First-principles data

crystal, symmetry, case, theory, calculated E_gap [eV]
NaAlSnTeSe3, P1, at p = 4 GPa, TASK, 2.4
InGa3PBi3, P3m1, -, HSE06 hybrid DFT, 0.0
In2Ga2AsP2Sb, P2, -, sX-LDA, 0.4
antifluorite Li2S, -, -, HSEsol, 4.2